DFT results

Compound  Symmetry  Case  Functional  Remark  Energy of substitution [eV]
alpha-KTe  -  strontium substitutional on potassium (Sr_K) (site 1 of 2), 1 in 18  TM  doubtful: it includes the strain energy of another functional's geometry  -1.57
Pt2SnHfSe8  P2/m  chromium substitutional on platinum (Cr_Pt) (site 2 of 2), 1 in 4  r2SCAN+rVV10  -  -0.89